According to DFT-r2SCAN, cubic Ca26MgO27 in Fm-3m (temperature: 300, doping: 20) has a complexity factor (p-type, 10²⁰ carriers/cm³, 300 K) of 3.8, a maximum p-type power factor at room temperature (τ = 10 fs) of 20.3 μW/(cm K²), a peak thermoelectric power factor (PF) for holes along the most favourable axis at room temperature with a constant relaxation time of 10 fs of 20.3 μW/(cm K²) and a ratio of the maximum p-type power factor along the best axis to the worst-axis power factor at the same carrier concentration and 300 K of 1.0.